According to GW (G0W0@PBE), Zn2SSe (space group P-4m2) has a computed band gap of 2.67 eV.

At the PBE+rVV10L level, brucite (MgH₂O₂) (+1% uniaxial strain along [11-20]) shows a computed band gap of 4.25 eV.